LaAl4 (space group I4/mmm) / r²SCAN / plasma frequency: 5.1 eV / r.m.s. band velocity at the Fermi level: 0.64 ×10⁶ m/s / logarithmic moment ωln of the Eliashberg function: 15 meV / root-mean-square phonon energy ħω_2 weighted by electron–phonon coupling: 22 meV / Eliashberg function moment 2∫ω α²F(ω) dω: 250 meV² / phonon energy at which the cumulative electron-phonon coupling λ(ω) reaches half its total: 13 meV
SrPd2Ga5 (space group Immm) / r²SCAN / ħω_p,a: 5.7 eV / plasma frequency along the b axis: 4.5 eV / plasma frequency ωp along c: 5.3 eV
HfZrAl4 (space group F-43m) / r²SCAN / plasma frequency: 1.6 eV / r.m.s. band velocity at the Fermi level: 0.32 ×10⁶ m/s / density of states at the Fermi level for both spins: 0.17 per eV per atom / electron-phonon coupling strength: 0.07 / electron-phonon coupling parameter for transport: 0.08 / energy below which phonons contribute 50% of the transport coupling constant λtr: 20 meV
antifluorite Rh2As / r²SCAN / plasma frequency: 6.3 eV / r.m.s. band velocity at the Fermi level: 0.83 ×10⁶ m/s / density of states at the Fermi level for both spins: 0.34 per eV per atom / electron-phonon coupling strength: 0.16 / electron-phonon coupling parameter for transport: 0.16 / energy below which phonons contribute 50% of the transport coupling constant λtr: 17 meV
fcc gold / r²SCAN / plasma frequency: 9.1 eV / r.m.s. band velocity at the Fermi level: 1.44 ×10⁶ m/s / density of states at the Fermi level for both spins: 0.27 per eV per atom / electron-phonon coupling strength: 0.21 / electron-phonon coupling parameter for transport: 0.21 / energy below which phonons contribute 50% of the transport coupling constant λtr: 8.5 meV [observed: plasma energy = 8.6 eV (Drude fit to optical data), electron–phonon coupling constant = 0.13 (femtosecond pump-probe reflectivity)]
LaRhIn (space group P-62m) / r²SCAN / plasma frequency: 3.2 eV / r.m.s. band velocity at the Fermi level: 0.35 ×10⁶ m/s / logarithmic moment ωln of the Eliashberg function: 8.5 meV / root-mean-square phonon energy ħω_2 weighted by electron–phonon coupling: 10 meV / Eliashberg function moment 2∫ω α²F(ω) dω: 79 meV² / phonon energy at which the cumulative electron-phonon coupling λ(ω) reaches half its total: 9.1 meV
ThNiSi (space group I41md) / PBEsol+SOC / ħω_p,a: 3.0 eV / plasma frequency ωp along c: 2.6 eV
ThPd2Ge2 (space group I4/mmm) / PBEsol+SOC / ħω_p,a: 4.2 eV / plasma frequency ωp along c: 6.0 eV
Ti6ON2 (space group P-31m) / r²SCAN / plasma frequency: 3.1 eV / r.m.s. band velocity at the Fermi level: 0.27 ×10⁶ m/s / density of states at the Fermi level for both spins: 0.59 per eV per atom / electron-phonon coupling strength: 0.43 / electron-phonon coupling parameter for transport: 0.45 / energy below which phonons contribute 50% of the transport coupling constant λtr: 31 meV
D022 hafnium trialuminide / PBEsol+SOC / plasma frequency: 4.8 eV / r.m.s. band velocity at the Fermi level: 0.69 ×10⁶ m/s / logarithmic moment ωln of the Eliashberg function: 23 meV / root-mean-square phonon energy ħω_2 weighted by electron–phonon coupling: 28 meV / Eliashberg function moment 2∫ω α²F(ω) dω: 160 meV² / phonon energy at which the cumulative electron-phonon coupling λ(ω) reaches half its total: 27 meV
Heusler Ni2TiIn / r²SCAN / plasma frequency: 3.9 eV / r.m.s. band velocity at the Fermi level: 0.31 ×10⁶ m/s / density of states at the Fermi level for both spins: 0.86 per eV per atom / electron-phonon coupling strength: 0.66 / electron-phonon coupling parameter for transport: 0.78 / energy below which phonons contribute 50% of the transport coupling constant λtr: 8.2 meV
L12 Ni3Sn (space group Pm-3m) / PBEsol+SOC / plasma frequency: 1.7 eV / r.m.s. band velocity at the Fermi level: 0.13 ×10⁶ m/s / density of states at the Fermi level for both spins: 0.78 per eV per atom / electron-phonon coupling strength: 0.11 / electron-phonon coupling parameter for transport: 0.14 / energy below which phonons contribute 50% of the transport coupling constant λtr: 17 meV
fcc nickel / GGA-PBEsol / ωp for majority-spin electrons: 5.1 eV / majority-spin density of states at the Fermi level: 0.17 per eV per atom / majority-spin electron–phonon coupling constant λ: 0.053 / electron–phonon transport coupling constant λtr for majority-spin carriers: 0.052 / ħω_p (minority spin): 5.2 eV / minority-spin electronic density of states N_↓(EF): 1.44 per eV per atom
Ir2HfAl (space group I4/mmm) / r²SCAN / plasma frequency: 5.3 eV / r.m.s. band velocity at the Fermi level: 0.97 ×10⁶ m/s / density of states at the Fermi level for both spins: 0.18 per eV per atom / electron-phonon coupling strength: 0.24 / electron-phonon coupling parameter for transport: 0.31 / energy below which phonons contribute 50% of the transport coupling constant λtr: 9.2 meV
Er3Ir3Ga8 (space group Immm) / r²SCAN / ħω_p,a: 3.3 eV / plasma frequency along the b axis: 3.2 eV / plasma frequency ωp along c: 2.2 eV
Tb3Cu4Si4 (space group Immm) / r²SCAN / ħω_p,a: 3.9 eV / plasma frequency along the b axis: 3.0 eV / plasma frequency ωp along c: 2.4 eV